Simulation summary

When the reaction MoCp(CO)2(NO)* → Mo(cyclo[CCHCHCHCH])(CO)2(NO)* + H* on Mo(110) precovered with 6.8 O per nm² (surface cell area 1.75 nm²) is calculated with rev-vdW-DF2 (remark: this method missed its lab check on clean surfaces' barriers; the barrier may be too high, as the path starts above the reactants' lowest state), the transition-state energy referenced to the vapor-phase reactant is -3.57 eV and the transition-state destabilisation relative to the clean surface, both energies referenced to the gas (positive = less stable) is 0.56 eV.
When the reaction Ru(Me-amd)2(CO)2* → Ru(CH3NC(CH3)NCH2)(Me-amd)(CO)2* + H* on Ru(0001) precovered with 5.0 CH3 per nm² (1.59 nm² cell, Me-amd: N,N'-dimethylacetamidinate) is calculated with optB88-vdW//rev-vdW-DF2 (remark: the same calculation in rev-vdW-DF2 missed its lab check on clean surfaces' barriers; any barrier to entering the layer is left out), the transition-state energy referenced to the vapor-phase reactant is -1.76 eV.
When the reaction Rh(MeCp)(chd)* → Rh(cyclo[CH2CHCHCHCHCH])(MeCp)* + H* on Rh(111) precovered with 10.2 H per nm² (1.57 nm² cell, chd: 1,3-cyclohexadiene) is calculated with rev-vdW-DF2 (remark: this method missed its lab check on clean surfaces' barriers; any barrier to entering the layer is left out), the transition-state energy referenced to the vapor-phase reactant is -0.47 eV.